Simulation summary

With LAK on r2SCAN geometries, we obtain for an O atom (bonded to 3 In and 1 Zn; 3.06 Å from the defect) at interstitial H (charge +1; as a hydroxyl; nearest metals Ga at 2.4 Å, In at 2.7 Å, Ga at 2.8 Å, In at 2.8 Å and In at 2.8 Å) in amorphous phase of In-Ga-Zn-O with 4:2:3 cation stoichiometry (remark: such values missed their lab check; a learned potential made the glass) a ¹⁷O quadrupolar coupling constant C_Q of 2.01 MHz.
With optB88-vdW//r2SCAN+rVV10, we obtain for the reaction HfCp2Cl2 → Hf(C5H5)2Cl* + Cl* (HfCp2Cl2 = dichlorobis(cyclopentadienyl)hafnium) on Cu₂O(100) model of the Cu native oxide, with 5.6 bridging OH sites per nm² (A = 1.43 nm² per cell) (remark: not checked against measurements) a reaction energy with the products still adsorbed and the surface annealed, referenced to the separated reactants of -1.18 eV.
With r2SCAN meta-GGA, we obtain for an O atom (bonded to 1 In, 1 Ga and 1 Zn; 3.02 Å from the defect) at interstitial H (charge -1; as H on metal; nearest metals Zn at 1.6 Å, In at 2.1 Å, Zn at 2.1 Å, Ga at 3.0 Å and In at 3.2 Å) in low-density non-crystalline InGaZnO₄ (mass density 4.75 g/cm³) (remark: not checked against measurements; a learned potential made the glass; usually not the lowest form at this charge; without the cell's charged background, about 0.2 eV higher per unit of positive charge; with the core hole its sign may differ) an initial-state O 1s core-level binding energy shift relative to the O average in the defect-free film of -0.27 eV and an initial-state O 1s core-level binding energy shift relative to the same atom in the defect-free structure of -0.13 eV.
With RPBE//rev-vdW-DF2, we obtain for the reaction CHCHCHCHC* + O* → CCHCHCHC* + OH* on the Ru(101̄1) surface a ΔE‡ from the separately adsorbed reactants of 1.34 eV.